Simulation summary

At the HSE12s level, PuAl3 [Pm-3m] (remark: not the ground state) shows an average volume per atom of 19.3 Å³ per atom.
At the HSE06 level, LiAs3O8 [No. 12] (+1.5% (001) biaxial strain) shows a calculated bandgap of 2.93 eV.
According to rVV10, NbMn2Te6 [No. 12] (+1.6% (010) biaxial strain) has an a-axis length of 15.29 Å, a lattice parameter b of 3.755 Å, a lattice parameter c of 9.104 Å, a ρ_calc of 6.532 g/cm^3, a ⟨d_NN⟩ of 2.691 Å and a minimum first-shell distance around Mn of 2.659 Å.
According to r²SCAN, Ni2AuZn [P4/mmm] (at 2.5 GPa) has a magnetic moment per atom of 0.17 Bohr magnetons per atom.
In experiments on CsNiF3 (phase not stated), the saturation moment per atom is 0.12 μB (4.2 K, not the form ordering near 2.7 K). At the MGGAC level, hexagonal CsNiF3 [P63/mmc] (spins alternating (0001) planes) shows a magnetic moment per atom of 0.00 Bohr magnetons per atom.
According to SOGGA11, CoPSe [P21/c] (at 3 GPa) has a calculated bandgap of 0.00 eV.
According to r²SCAN, α-Si3N4 [P31c] (+5.4% shear strain between [0001] and [11-20]) has an elastic strain energy of 13.14 meV/atom and a shear stress τ of 7.484 GPa.
According to HSE06+D3, C2H3As [No. 36] has a calculated smallest valence-to-conduction band gap at the same k-point of 4.064 eV and a harmonic average of the effective mass of holes over crystal directions of 1.925 mₑ.
According to HSE06+BSE, silver tetracyanoborate [No. 215] has a ground-state direct-exciton binding energy of 1.937 eV, an E_X (lowest bright state) of 4.322 eV and a n(589 nm) with excitonic effects of 1.712.
At the PET-OMat-S (machine-learned potential) level, NiIr2Si2 [No. 164] (same cell size and shape as RuIr2Si2) shows an isotropic shear modulus μ (Hill approximation) of 58.57 GPa, an E_VRH of 157.9 GPa, an elastic stiffness c11 of 265.9 GPa, an elastic stiffness c12 of 157.1 GPa, an elastic stiffness c13 of 108.1 GPa and an elastic stiffness c33 of 279.6 GPa.
At the GGA-PBEsol level, Ta2Ru4NiIr [No. 123] shows an average volume per atom of 14.0 Å³ per atom.
According to GGA-PBEsol, Co2Ni3 [No. 139] (remark: doubtful) has a DOS within ~0.2 eV of E_F of 1.021 states/eV per atom and a largest atomic spin magnetic moment of 1.660 μB.